## amorphous InGaZnO4 of low density (4.75 g/cm³), O atom (bonded to 1 In and 2 Ga at 1.84 to 2.32 Å), defect-free, quenched sample 4
r2SCAN meta-GGA results
remark: such values missed their lab check; a learned potential made the glass
¹⁷O quadrupolar coupling constant C_Q: 4.19 MHz
electric field gradient asymmetry parameter: 0.07